Relaxed structures from a DFT study of these cases:
- an O vacancy with 2 N in place of 2 O beside it near the interface of amorphous HfO2 on amorphous In3GaZn2O8
- an O vacancy near the interface of amorphous HfO2 on amorphous In3GaZn2O8

They can include metastable forms and reference structures, such as a clean host or a free molecule. Learned potentials proposed many of the starting structures, and made any amorphous part.

A periodic cell (Ga10Hf40In30N2O157Zn20, charge +6), relaxed in r2SCAN:
259
Lattice="11 0 0 0 11 0 0 0 26.6804" pbc="T T T"
O 7.82 1.055 0
In 1.629 9.329 0.288
O 4.212 5.812 0.368
O 5.019 0.036 0.532
Ga 0.745 4.149 0.752
O 3.371 8.322 0.774
O 10.42 5.454 0.917
Zn 5.003 1.922 1.047
In 9.549 1.878 0.965
O 0.303 7.852 1.16
O 6.871 5.333 1.455
Zn 6.817 7.449 1.452
O 7.347 9.677 1.504
O 8.763 7.374 1.659
In 9.551 9.424 1.817
O 0.472 2.681 1.905
O 0.639 10.268 1.947
In 1.798 1.02 2.022
In 4.772 9.542 2.001
O 1.832 5.066 2.068
In 3.577 6.541 2.175
Zn 7.152 0.436 2.281
In 8.769 5.28 2.313
O 3.478 2.247 2.358
Ga 0.639 6.508 2.422
O 9.161 0.44 2.486
Zn 5.826 4.12 2.48
O 6.236 2.247 2.623
O 9.011 3.219 2.757
O 5.308 7.641 2.827
O 3.087 10.503 2.982
Zn 2.924 3.827 3.318
O 2.03 7.357 3.348
O 4.502 5.03 3.528
O 5.758 10.693 3.575
Zn 4.336 1.017 3.7
O 10.438 5.866 3.677
In 1.523 9.292 3.712
In 10.898 3.496 3.907
O 10.227 9.099 3.922
Zn 7.679 2.386 3.972
O 0.64 1.344 4.15
O 7.8 5.603 4.248
In 9.944 0.157 4.482
In 5.738 6.522 4.676
In 9.191 7.371 4.651
O 7.999 0.634 4.968
O 1.823 3.76 4.951
O 7.234 8.008 5.052
In 6.62 9.899 5.305
O 3.594 1.501 5.387
O 9.73 3.651 5.615
O 7.021 3.017 5.712
Ga 8.01 4.598 5.817
O 3.846 6.809 5.83
O 1.882 9.228 5.789
In 1.58 1.535 6.002
In 2.702 5.12 6.291
O 6.175 5.353 6.393
O 4.706 9.708 6.366
O 10.791 0.123 6.466
O 9.916 7.948 6.536
Ga 3.369 8.428 6.502
Ga 4.259 0.461 6.731
In 7.643 1.365 6.949
Zn 0.29 9.232 6.862
Zn 5.455 3.505 6.956
O 7.396 10.304 7.227
O 8.756 5.362 7.404
O 1.046 5.514 7.43
O 5.569 1.513 7.463
In 10.515 4.02 7.562
O 2.761 0.621 7.796
O 0.867 2.404 7.806
O 3.702 4.048 7.854
Ga 9.165 7.085 7.905
O 9.103 2.243 8.092
Zn 6.591 5.944 8.14
O 2.914 8.151 8.384
In 10.509 0.656 8.465
Zn 2.504 2.548 8.845
O 6.491 3.986 8.796
Zn 1.418 6.731 8.804
O 7.59 7.494 8.82
O 0.574 9.668 8.846
In 7.034 9.588 9.089
O 10.505 7.057 9.275
In 2.615 10.196 9.283
Zn 5.446 1.057 9.4
O 10.108 4.201 9.696
O 9.056 9.975 9.652
O 4.812 10.159 9.671
O 7.288 1.074 9.8
In 8.116 3.198 9.763
In 4.714 4.283 9.832
O 5.379 6.281 9.808
O 4.162 2.308 9.957
Ga 10.372 8.793 10.126
In 3.938 7.621 10.182
O 10.564 0.979 10.489
Ga 9.853 5.808 10.691
O 2.112 6.596 10.7
O 1.834 3.102 10.823
O 2.393 0.281 10.981
O 8.043 5.159 11.124
In 8.601 0.422 11.241
In 7.068 7.02 11.162
O 6.612 9.068 11.15
O 9.194 7.527 11.301
In 10.838 2.842 11.39
O 8.706 2.586 11.736
O 3.534 8.878 11.733
Ga 5.086 10.019 11.711
O 0.281 9.175 11.775
Zn 0.747 0.094 11.88
In 3.471 1.839 11.877
In 2.017 4.851 11.926
O 4.131 4.226 11.98
O 10.8 4.987 12.146
O 5.415 0.822 12.282
Zn 8.688 4.303 12.731
O 5.639 6.754 12.701
In 1.788 7.985 12.656
O 8.853 10.405 12.984
O 0.024 1.452 13.125
In 9.573 8.452 13.125
N 6.489 3.811 13.291
Ga 4.521 5.482 13.298
N 6.607 2.738 13.49
O 2.788 6.292 13.486
O 2.854 0.991 13.694
O 1.478 3.781 13.74
O 5.247 9.816 13.723
O 0.08 7.12 13.782
O 7.93 7.766 14.113
Zn 6.046 8.053 14.1
Hf 6.143 0.567 14.345
Zn 3.364 10.197 14.34
Zn 9.749 0.428 14.389
O 9.276 4.423 14.471
Hf 0.181 5.222 14.512
Hf 1.327 1.942 14.699
O 2.233 8.623 14.675
O 4.475 5.145 15.118
O 7.978 0.628 15.188
O 0.39 0.072 15.425
O 5.144 2.034 15.43
Zn 8.431 6.771 15.583
Hf 3.088 6.968 15.573
O 4.883 7.904 15.707
O 0.092 3.102 15.902
O 1.581 5.612 16.075
O 2.652 2.359 16.244
Hf 5.756 3.977 16.211
O 7.05 5.471 16.205
O 5.803 10.748 16.205
O 7.475 2.869 16.326
O 10.041 5.941 16.261
O 3.005 10.579 16.253
Hf 9.223 3.933 16.567
Hf 1.194 9.717 16.721
Hf 4.132 1.016 16.978
O 7.504 7.863 17.094
Hf 7.684 0.975 17.223
O 2.34 7.86 17.311
Hf 5.69 8.952 17.253
O 10.645 8.33 17.367
O 9.306 10.73 17.637
Hf 1.617 3.391 17.698
Hf 0.521 6.451 17.777
O 10.831 4.323 17.929
O 9.184 2.173 18.113
O 5.459 4.433 18.117
Hf 6.938 6.139 18.229
O 5.881 1.413 18.268
O 8.369 4.728 18.267
Hf 8.906 8.848 18.403
O 1.197 10.693 18.433
O 5.184 7.404 18.486
O 4.359 10.031 18.475
O 7.08 10.023 18.53
O 3.336 2.141 18.604
O 2.015 5.132 18.766
O 0.827 2.115 19.021
Hf 10.367 0.631 19.202
O 8.107 7.24 19.506
Hf 3.474 8.235 19.502
Hf 5.103 2.982 19.606
Hf 9.77 3.756 19.59
O 10.518 6.1 19.596
O 1.417 7.791 19.788
O 9.915 9.544 19.984
Hf 2.385 0.831 20.061
Hf 5.8 10.712 20.064
O 6.803 2.813 20.483
O 4.465 1.172 20.673
O 9.695 1.966 20.662
Hf 1.386 5.813 20.687
O 3.525 6.63 20.693
O 2.614 9.853 20.737
O 8.505 4.702 20.783
O 4.948 9.103 20.908
O 0.54 0.284 20.96
O 0.277 4.045 21.042
O 4.269 3.869 21.173
Hf 9.154 6.516 21.214
Hf 0.607 9.17 21.238
O 7.226 10.795 21.374
O 2.198 2.046 21.68
O 10.992 7.087 21.947
Hf 0.18 2.184 22.122
O 7.904 7.772 22.137
Hf 7.362 3.704 22.162
O 6.259 5.401 22.398
Hf 4.239 5.657 22.372
O 2.103 5.697 22.562
Hf 4.036 2.26 22.718
Hf 3.787 9.257 22.668
Hf 8.098 9.684 22.708
O 1.866 8.664 22.838
O 10.113 9.523 22.791
O 4.115 0.154 23.118
O 8.684 5.454 23.133
O 6.084 2.463 23.254
O 8.837 2.708 23.263
O 4.707 7.515 23.313
O 0.513 0.746 23.728
O 3.908 4.124 23.663
O 0.376 3.317 23.811
Hf 7.12 6.747 23.871
Hf 1.217 6.963 23.866
O 8.539 0.043 24.281
O 7.162 8.797 24.296
Hf 9.666 4.256 24.549
O 3.12 1.915 24.58
Hf 7.426 1.784 24.721
Hf 10.414 10.321 24.727
O 6.04 0.29 24.939
O 10.796 5.99 24.916
O 3.629 9.301 24.885
O 5.611 5.875 25.012
O 2.711 6.38 25.033
Hf 4.039 0.208 25.306
Hf 1.091 1.962 25.293
O 0.489 8.572 25.26
O 7.944 3.616 25.458
Hf 3.774 4.383 25.648
O 8.247 6.42 25.556
Hf 4.353 7.47 25.665
Hf 7.17 9.971 26.126
O 10.773 0.622 26.225
O 10.499 3.18 26.19
O 9.191 9.227 26.244
O 5.228 3.206 26.344
O 2.072 3.584 26.298
Zn 6.68 4.79 26.304
Hf 9.915 7.183 26.384
O 2.309 0.393 26.541
O 5.947 8.342 26.581

A periodic cell (Ga10Hf40In30N2O157Zn20, charge +4, net moment 2 μB), relaxed in r2SCAN:
259
Lattice="11 0 0 0 11 0 0 0 26.6804" pbc="T T T"
O 4.242 5.815 0.344
In 1.654 9.33 0.283
O 5.035 0.042 0.527
Ga 0.773 4.139 0.754
O 3.402 8.326 0.755
O 10.457 5.457 0.912
In 9.576 1.875 0.971
Zn 5.034 1.925 1.064
O 0.335 7.853 1.144
O 6.92 5.342 1.448
Zn 6.852 7.455 1.436
O 7.37 9.689 1.496
O 8.799 7.384 1.629
In 9.583 9.427 1.824
O 0.512 2.669 1.912
In 1.828 1.009 2.032
O 1.874 5.066 2.046
In 4.805 9.547 1.994
O 0.671 10.261 1.953
In 3.617 6.54 2.157
Zn 7.18 0.437 2.303
In 8.818 5.294 2.322
O 3.518 2.225 2.389
Ga 0.68 6.508 2.405
O 9.191 0.439 2.502
Zn 5.88 4.129 2.482
O 6.314 2.266 2.591
O 9.066 3.229 2.766
O 5.342 7.644 2.8
O 3.108 10.48 2.99
Zn 2.97 3.83 3.32
O 2.07 7.362 3.321
O 4.55 5.038 3.51
O 5.777 10.709 3.581
O 10.484 5.893 3.672
Zn 4.312 0.974 3.756
In 1.552 9.28 3.751
In 10.945 3.483 3.938
O 10.269 9.107 3.932
Zn 7.722 2.404 3.98
O 0.671 1.336 4.206
O 7.868 5.625 4.245
In 9.963 0.157 4.52
In 5.783 6.56 4.671
In 9.238 7.381 4.68
O 1.854 3.803 4.92
O 8.022 0.664 4.992
O 7.281 8.068 4.96
In 6.643 9.932 5.335
O 3.578 1.454 5.435
O 9.79 3.67 5.645
O 7.064 3.053 5.705
Ga 8.078 4.628 5.836
O 3.881 6.845 5.785
O 1.905 9.167 5.826
In 1.588 1.471 6.1
In 2.698 5.174 6.265
O 6.298 5.434 6.368
O 4.743 9.704 6.389
O 10.785 0.096 6.51
O 9.943 7.946 6.566
Ga 3.416 8.415 6.579
Ga 4.262 0.447 6.81
Zn 5.497 3.55 6.865
Zn 0.331 9.22 6.922
In 7.641 1.401 6.993
O 7.431 10.326 7.249
O 8.825 5.349 7.438
O 5.574 1.542 7.454
O 1.071 5.521 7.469
In 10.561 4.007 7.639
O 3.849 4.19 7.677
O 2.72 0.447 7.805
O 0.88 2.353 7.885
Ga 9.213 7.067 7.948
O 9.123 2.28 8.099
Zn 6.607 5.957 8.158
In 10.444 0.626 8.518
O 3.014 8.072 8.464
O 6.518 3.991 8.77
O 7.618 7.507 8.804
Zn 1.464 6.719 8.868
O 0.568 9.652 8.897
In 7.001 9.568 9.094
Zn 2.218 2.084 9.253
O 10.531 7.061 9.329
Zn 5.46 1.156 9.431
In 2.678 10.031 9.361
O 4.873 10.268 9.629
In 4.637 4.271 9.655
O 9.021 10.024 9.692
O 7.308 1.161 9.775
In 8.132 3.265 9.794
O 10.1 4.242 9.775
O 5.403 6.226 9.802
O 4.077 2.343 9.899
Ga 10.335 8.809 10.147
O 10.519 1.103 10.515
In 3.996 7.467 10.48
O 2.297 0.528 10.717
Ga 9.84 5.834 10.797
O 2.113 6.593 10.762
O 1.755 3.105 10.987
O 6.457 8.943 11.107
O 8.046 5.178 11.242
In 8.583 0.527 11.259
In 7.045 6.973 11.258
O 9.157 7.592 11.287
In 10.766 2.955 11.604
O 3.344 9.061 11.584
Ga 5.041 10.055 11.655
Zn 0.771 0.19 11.814
O 8.677 2.639 11.775
O 0.195 9.294 11.799
In 3.519 1.907 11.905
O 4.108 4.166 11.952
In 2.076 4.863 12.025
O 5.364 0.816 12.163
O 10.886 5.15 12.197
O 5.292 6.77 12.571
In 1.62 8.047 12.712
Zn 8.261 4.178 12.95
O 8.572 10.477 13.015
In 9.373 8.566 13.109
O 10.936 1.395 13.158
Ga 4.938 5.12 13.304
N 6.47 2.689 13.468
O 2.762 0.941 13.607
O 2.338 6.272 13.595
O 5.23 9.866 13.653
O 1.336 3.717 13.794
N 6.427 3.917 13.79
O 10.852 7.341 13.879
O 7.734 7.557 13.888
Zn 5.884 8.053 14.015
Hf 6.183 0.676 14.273
Zn 3.379 10.209 14.327
Zn 9.7 0.42 14.406
O 9.414 4.322 14.445
Hf 0.174 5.393 14.425
Hf 1.277 1.902 14.714
O 2.241 8.648 14.662
O 4.37 5.215 15.089
O 7.983 0.639 15.241
O 0.351 10.956 15.381
O 5.112 2.023 15.484
Zn 8.39 6.787 15.485
Hf 3.064 6.89 15.494
O 4.837 7.925 15.665
Hf 5.794 3.962 16.046
O 0.055 2.826 16.084
O 1.535 5.57 16.078
O 2.641 2.332 16.219
O 7.044 5.514 16.165
O 10.008 5.954 16.207
O 2.994 10.582 16.235
O 5.814 10.762 16.176
O 7.495 2.872 16.382
Hf 9.278 3.897 16.518
Hf 1.203 9.677 16.683
Hf 4.137 0.994 16.974
O 7.52 7.896 17.015
Hf 7.676 0.967 17.24
Hf 5.694 8.954 17.186
O 2.317 7.809 17.274
O 10.64 8.316 17.365
O 9.304 10.722 17.642
Hf 1.594 3.346 17.666
Hf 0.518 6.441 17.738
O 10.826 4.339 17.904
O 5.491 4.409 18.043
Hf 6.932 6.094 18.148
O 9.169 2.146 18.18
O 8.383 4.718 18.233
O 5.874 1.366 18.315
O 5.189 7.405 18.436
Hf 8.897 8.832 18.379
O 4.356 10.018 18.448
O 1.192 10.689 18.41
O 7.077 10.003 18.521
O 3.33 2.139 18.591
O 2.002 5.106 18.759
O 0.821 2.115 19.043
Hf 10.368 0.616 19.194
Hf 5.113 2.999 19.545
O 8.102 7.221 19.457
Hf 3.496 8.222 19.46
Hf 9.766 3.739 19.561
O 10.528 6.103 19.584
O 1.437 7.786 19.781
Hf 2.389 0.824 20.039
O 9.913 9.518 19.982
Hf 5.801 10.715 20.027
O 6.797 2.831 20.467
Hf 1.393 5.799 20.648
O 4.463 1.173 20.662
O 9.701 1.959 20.683
O 3.549 6.615 20.658
O 2.625 9.848 20.72
O 8.523 4.696 20.772
O 4.952 9.092 20.88
O 0.549 0.272 20.956
O 0.28 4.042 21.034
O 4.281 3.863 21.146
Hf 9.161 6.519 21.161
Hf 0.619 9.159 21.212
O 7.218 10.79 21.362
O 2.209 2.041 21.669
O 10.993 7.087 21.936
Hf 0.196 2.188 22.099
Hf 7.372 3.701 22.141
O 7.917 7.772 22.113
Hf 4.251 5.65 22.333
O 6.273 5.399 22.384
O 2.12 5.699 22.535
Hf 3.8 9.257 22.633
Hf 4.053 2.253 22.681
Hf 8.113 9.684 22.684
O 1.88 8.663 22.824
O 10.126 9.524 22.784
O 4.137 0.149 23.104
O 8.698 5.449 23.121
O 6.098 2.463 23.248
O 8.836 2.711 23.269
O 4.713 7.512 23.29
O 3.925 4.122 23.64
O 0.53 0.744 23.723
O 0.377 3.314 23.807
Hf 7.149 6.743 23.849
Hf 1.233 6.959 23.836
O 8.552 0.043 24.268
O 7.188 8.796 24.279
Hf 9.674 4.263 24.544
O 3.133 1.91 24.559
Hf 7.445 1.792 24.712
Hf 10.43 10.32 24.712
O 6.06 0.292 24.935
O 10.821 5.988 24.904
O 3.65 9.304 24.87
O 5.641 5.88 24.996
O 2.731 6.383 25.014
O 0.508 8.573 25.249
Hf 4.059 0.211 25.291
Hf 1.106 1.961 25.281
O 7.962 3.618 25.468
O 8.279 6.42 25.538
Hf 3.793 4.385 25.624
Hf 4.377 7.474 25.64
Hf 7.198 9.977 26.115
O 10.794 0.62 26.218
O 10.52 3.181 26.195
O 9.215 9.231 26.236
O 5.237 3.206 26.344
O 2.095 3.584 26.284
Zn 6.694 4.797 26.302
Hf 9.945 7.19 26.371
O 2.333 0.395 26.538
O 5.975 8.346 26.565
O 7.855 1.054 26.667

A periodic cell (Ga10Hf40In30N2O157Zn20, charge +5, net moment 1 μB), relaxed in r2SCAN:
259
Lattice="11 0 0 0 11 0 0 0 26.6804" pbc="T T T"
O 7.821 1.057 0.001
In 1.629 9.331 0.281
O 4.212 5.814 0.357
O 5.015 0.044 0.531
Ga 0.747 4.152 0.751
O 3.371 8.325 0.766
O 10.424 5.459 0.919
Zn 5.005 1.929 1.048
In 9.55 1.882 0.965
O 0.303 7.857 1.157
Zn 6.818 7.455 1.446
O 6.876 5.339 1.453
O 7.348 9.681 1.498
O 8.765 7.379 1.651
In 9.55 9.428 1.818
O 0.476 2.685 1.906
O 0.64 10.272 1.942
In 1.8 1.022 2.018
In 4.774 9.545 1.994
O 1.835 5.069 2.065
In 3.58 6.544 2.166
Zn 7.154 0.443 2.276
In 8.773 5.288 2.318
O 3.481 2.248 2.36
Ga 0.641 6.512 2.418
O 9.163 0.445 2.49
Zn 5.834 4.126 2.48
O 6.247 2.256 2.62
O 9.015 3.225 2.76
O 5.308 7.644 2.819
O 3.087 10.504 2.978
Zn 2.93 3.831 3.32
O 2.033 7.365 3.337
O 4.507 5.036 3.521
O 5.762 10.699 3.567
Zn 4.331 1.012 3.705
O 10.44 5.88 3.677
In 1.519 9.297 3.709
In 10.903 3.498 3.912
O 10.226 9.106 3.922
Zn 7.68 2.393 3.982
O 0.643 1.345 4.154
O 7.802 5.608 4.25
In 9.942 0.163 4.493
In 5.74 6.531 4.676
In 9.196 7.376 4.666
O 1.829 3.772 4.946
O 7.999 0.645 4.979
O 7.236 8.023 5.025
In 6.62 9.911 5.307
O 3.597 1.508 5.388
O 9.736 3.667 5.616
O 7.024 3.023 5.724
Ga 8.011 4.605 5.824
O 3.845 6.82 5.814
O 1.871 9.232 5.781
In 1.584 1.534 6.011
In 2.709 5.128 6.297
O 4.699 9.719 6.342
O 6.179 5.367 6.394
O 10.788 0.135 6.476
O 9.917 7.956 6.547
Ga 3.364 8.438 6.494
Ga 4.26 0.469 6.741
Zn 0.291 9.243 6.876
In 7.639 1.367 6.974
Zn 5.456 3.512 6.969
O 7.395 10.303 7.227
O 8.76 5.372 7.405
O 1.042 5.536 7.413
O 5.566 1.518 7.472
In 10.521 4.037 7.57
O 2.748 0.616 7.784
O 0.876 2.422 7.803
O 3.708 4.067 7.857
Ga 9.178 7.089 7.926
O 9.114 2.263 8.085
Zn 6.597 5.955 8.147
O 2.91 8.159 8.363
In 10.517 0.675 8.482
O 6.499 3.99 8.791
Zn 1.415 6.719 8.818
O 7.595 7.508 8.815
O 0.573 9.684 8.849
Zn 2.486 2.565 8.874
In 7.046 9.601 9.103
O 10.51 7.068 9.293
In 2.614 10.202 9.285
Zn 5.448 1.059 9.429
O 4.808 10.15 9.642
O 10.126 4.231 9.701
O 9.064 9.994 9.669
O 7.301 1.068 9.765
In 8.141 3.234 9.755
O 5.389 6.277 9.815
O 4.152 2.313 9.942
In 4.733 4.28 9.851
In 3.955 7.636 10.149
Ga 10.372 8.801 10.137
O 10.575 1.025 10.496
Ga 9.857 5.807 10.749
O 2.151 6.59 10.672
O 1.832 3.104 10.836
O 2.397 0.29 10.977
O 8.05 5.17 11.121
O 6.58 9.045 11.141
In 8.606 0.473 11.247
In 7.07 7.016 11.182
O 9.193 7.54 11.313
In 10.829 2.892 11.451
O 8.719 2.614 11.702
O 3.532 8.87 11.712
Ga 5.069 10.014 11.711
O 0.297 9.183 11.771
Zn 0.745 0.112 11.871
In 3.481 1.846 11.884
In 2.065 4.857 11.928
O 4.16 4.193 11.996
O 10.882 5.031 12.148
O 5.381 0.805 12.227
In 1.799 7.973 12.649
O 5.688 6.699 12.75
Zn 8.366 4.238 12.807
O 8.854 10.422 12.967
O 0.006 1.445 13.132
In 9.584 8.479 13.128
Ga 4.587 5.407 13.345
N 6.658 2.587 13.53
O 2.829 6.282 13.461
N 6.516 3.74 13.635
O 2.85 0.986 13.697
O 1.48 3.76 13.74
O 5.244 9.831 13.713
O 0.08 7.138 13.782
O 7.934 7.821 14.122
Zn 6.04 8.07 14.095
Hf 6.136 0.608 14.336
Zn 3.368 10.192 14.342
Zn 9.731 0.431 14.397
O 9.301 4.379 14.43
Hf 0.157 5.215 14.456
Hf 1.317 1.928 14.697
O 2.237 8.616 14.658
O 7.971 0.599 15.207
O 4.412 5.196 15.184
O 0.38 0.044 15.419
O 5.104 2.023 15.509
Zn 8.435 6.788 15.561
Hf 3.086 6.946 15.556
O 4.876 7.918 15.699
O 0.078 3.067 15.916
O 1.56 5.606 16.047
Hf 5.769 3.959 16.106
O 7.098 5.447 16.175
O 10.029 5.932 16.233
O 5.815 10.755 16.231
O 2.613 2.305 16.264
O 3.007 10.55 16.257
O 7.482 2.839 16.365
Hf 9.215 3.928 16.544
Hf 1.195 9.704 16.714
Hf 4.125 0.988 17.006
O 7.498 7.854 17.082
Hf 7.672 0.952 17.228
Hf 5.691 8.945 17.241
O 2.323 7.84 17.305
O 10.636 8.318 17.361
O 9.299 10.711 17.645
Hf 1.599 3.376 17.685
Hf 0.512 6.438 17.735
O 10.817 4.321 17.916
O 9.189 2.149 18.135
O 5.474 4.398 18.054
Hf 6.927 6.106 18.185
O 5.88 1.364 18.328
O 8.365 4.711 18.27
Hf 8.897 8.826 18.404
O 1.192 10.687 18.432
O 5.176 7.39 18.473
O 4.352 10.02 18.479
O 7.079 9.99 18.548
O 3.333 2.143 18.615
O 2.002 5.127 18.751
O 0.819 2.112 19.026
Hf 10.362 0.619 19.198
O 8.09 7.212 19.491
Hf 3.481 8.231 19.493
Hf 5.11 2.988 19.575
Hf 9.764 3.735 19.575
O 10.522 6.114 19.582
O 1.429 7.801 19.804
O 9.908 9.523 19.991
Hf 2.384 0.832 20.062
Hf 5.8 10.717 20.054
O 6.804 2.835 20.477
O 4.462 1.177 20.683
O 9.692 1.955 20.673
Hf 1.382 5.812 20.662
O 3.53 6.614 20.673
O 2.618 9.859 20.745
O 8.531 4.691 20.796
O 4.946 9.097 20.906
O 0.538 0.28 20.961
O 0.28 4.04 21.03
O 4.275 3.865 21.16
Hf 9.154 6.516 21.186
Hf 0.61 9.168 21.233
O 7.219 10.802 21.38
O 2.196 2.047 21.682
O 10.984 7.086 21.945
Hf 0.179 2.188 22.111
O 7.909 7.773 22.13
Hf 7.36 3.709 22.157
O 6.258 5.407 22.389
Hf 4.236 5.654 22.35
O 2.102 5.7 22.546
Hf 4.04 2.26 22.701
Hf 3.786 9.261 22.657
Hf 8.099 9.684 22.7
O 1.866 8.663 22.839
O 10.113 9.527 22.794
O 4.116 0.156 23.119
O 8.677 5.453 23.137
O 6.085 2.467 23.256
O 8.829 2.71 23.27
O 4.698 7.513 23.307
O 0.514 0.748 23.727
O 3.908 4.127 23.651
O 0.369 3.32 23.809
Hf 1.214 6.958 23.85
Hf 7.123 6.748 23.86
O 8.536 0.043 24.282
O 7.162 8.799 24.289
Hf 9.662 4.26 24.547
O 3.12 1.92 24.574
Hf 7.426 1.79 24.718
Hf 10.413 10.324 24.723
O 6.04 0.293 24.939
O 10.796 5.991 24.914
O 3.63 9.305 24.883
O 5.615 5.878 25.006
O 2.708 6.38 25.025
Hf 4.039 0.214 25.299
Hf 1.09 1.966 25.286
O 0.487 8.573 25.257
O 7.947 3.617 25.47
Hf 3.774 4.385 25.634
O 8.247 6.427 25.554
Hf 4.352 7.471 25.651
Hf 7.173 9.973 26.119
O 10.771 0.628 26.222
O 10.502 3.186 26.192
O 9.193 9.231 26.242
O 5.228 3.21 26.341
O 2.074 3.589 26.295
Zn 6.679 4.798 26.302
Hf 9.917 7.188 26.379
O 2.308 0.397 26.537
O 5.945 8.347 26.576
